DFT results

## non-polar orthorhombic (Pbcn) HfO2 with Al on 6.25% of the cation sites and compensating vacancies on 1.56% of the O sites, with the dopants filling adjacent cation planes in turn, normal to the polar phase's b axis, fully relaxed Hf30Al2O63 supercell
r²SCAN+rVV10 results
effective coordination number of Al: 5.3
average bond distance of Al to its bonded neighbors: 1.907 Å
effective coordination number of Hf: 5.8
average bond distance of Hf to its bonded neighbors: 2.076 Å
effective coordination number of O: 2.9
average bond distance of O to its bonded neighbors: 2.064 Å

## tetragonal P42/nmc HfO2 co-doped with Al on 3.12% of cation sites and F on 1.56% of anion sites, zero external stress, random alloy modelled by one Hf31AlO63F SQS
r²SCAN+rVV10 results
remark: the tetragonal cell is distorted, and is tetragonal only on average
effective coordination number of Al: 4.7
average bond distance of Al to its bonded neighbors: 1.834 Å
effective coordination number of Hf: 6.6
average bond distance of Hf to its bonded neighbors: 2.129 Å
effective coordination number of O: 3.3
average bond distance of O to its bonded neighbors: 2.118 Å

## layered hexagonal (held flat) AlN with Gd on 16.7% of the cation sites, clamped to the wurtzite phase's (0001) plane at -3% biaxial strain, one quasi-random Al40Gd8N48 cell
r²SCAN+rVV10 results
effective coordination number of Al: 3.4
average bond distance of Al to its bonded neighbors: 1.843 Å
effective coordination number of Gd: 3.9
average bond distance of Gd to its bonded neighbors: 2.273 Å
effective coordination number of N: 3.0
average bond distance of N to its bonded neighbors: 1.853 Å

## wurtzite Al0.67Sc0.33N doped with 8.33% Ga on the cation sites, (0001) growth plane, -2% biaxial strain, disorder represented by a single quasi-random Al28Sc16Ga4N48 supercell
r²SCAN+rVV10 results
effective coordination number of Al: 4.0
average bond distance of Al to its bonded neighbors: 1.893 Å
effective coordination number of Sc: 4.0
average bond distance of Sc to its bonded neighbors: 2.057 Å
effective coordination number of Ga: 4.0
average bond distance of Ga to its bonded neighbors: 1.945 Å

## zincblende Al0.83Sc0.17N with 16.7% Gd cation substitution, zero external stress, random alloy modelled by one Al32Sc8Gd8N48 SQS
r²SCAN+rVV10 results
effective coordination number of Al: 4.0
average bond distance of Al to its bonded neighbors: 1.920 Å
effective coordination number of Sc: 4.0
average bond distance of Sc to its bonded neighbors: 2.075 Å
effective coordination number of Gd: 4.0
average bond distance of Gd to its bonded neighbors: 2.239 Å

## wurtzite-structure AlN containing 16.7 at.% magnesium and 8.33 at.% tantalum relative to total cations, (0001) growth plane, -1% biaxial strain, disorder represented by a single quasi-random Al36Mg8Ta4N48 supercell
r²SCAN+rVV10 results
effective coordination number of Al: 3.9
average bond distance of Al to its bonded neighbors: 1.886 Å
effective coordination number of Mg: 3.9
average bond distance of Mg to its bonded neighbors: 2.034 Å
effective coordination number of Ta: 3.9
average bond distance of Ta to its bonded neighbors: 1.938 Å

## Ca-Zr codoped zincblende Al0.75Sc0.25N with 4.17% and 4.17% of the cations replaced, respectively, zero external stress, random alloy modelled by one Al32Sc12Zr2Ca2N48 SQS
r²SCAN+rVV10 results
effective coordination number of Al: 4.0
average bond distance of Al to its bonded neighbors: 1.914 Å
effective coordination number of Sc: 3.9
average bond distance of Sc to its bonded neighbors: 2.067 Å
effective coordination number of Ca: 4.0
average bond distance of Ca to its bonded neighbors: 2.241 Å

## Al-doped antipolar orthorhombic Pbca Hf0.5Zr0.5O2 with 6.25% Al on the cation sites and 1.56% charge-compensating O vacancies on the O sites, lattice-matched to the polar phase's (001) plane under -1% biaxial strain, own minimum-energy orientation, cation disorder from a single Hf15Zr15Al2O63 SQS
r²SCAN+rVV10 results
effective coordination number of Al: 4.9
average bond distance of Al to its bonded neighbors: 1.900 Å
effective coordination number of Hf: 6.8
average bond distance of Hf to its bonded neighbors: 2.126 Å
effective coordination number of Zr: 6.6
average bond distance of Zr to its bonded neighbors: 2.137 Å